* Ti2In (Cmcm): HSEsol computed bandgap 0.00 eV